Simulation summary

1. amorphous SiO2 with 4.1 OH per nm², reaction O-H* + HfCl4 → O-HfCl3* + HCl at a full inhibitor layer of 2,2,6,6-tetramethyl-3,5-heptanedione (enol) (bound by Hthd + OH* → C11H19O2* + H2O; 1.4 per nm²), less one molecule per cell,, 1.45 nm² cell: r2SCAN+rVV10 (remark: one patch of a glass that a learned potential made; the slab has a lower form) q<sub>B</sub>(reacting O, TS) from Bader charge analysis -1.48 e, q<sub>B</sub>(reacting H, TS) from Bader charge analysis 0.47 e, q<sub>B</sub>(reacting Hf, TS) from Bader charge analysis 2.55 e, q<sub>B</sub>(reacting Cl, TS) from Bader charge analysis -0.52 e